Calculated properties

## PtInAl (space group #64)
r²SCAN results
average volume per atom: 19.0 Å³ per atom